DFT-r2SCAN gives a defect pair of a substitutional Zr impurity at the Hf site and a substitutional Sr impurity at the Hf site in m-HfO$_2$ (charge state -2) (remark: such values missed their lab check, which had only other elements) an initial-state Hf 4f core-level shift ΔE$_B$ with respect to the perfect crystal for the atom at 2.7 Å from the defect centre of -0.52 eV.

DFT-r2SCAN predicts that F on O's site next to Ti on Hf's site in HfSiO4 (I41/amd) (charge +1) (remark: such values missed their lab check, which had only other elements; the frozen core may make Hf's shifts 10 to 20% too large) has an initial-state Hf 4f core-level shift ΔE$_B$ with respect to the perfect crystal for the atom at 2.9 Å from the defect centre of 0.55 eV.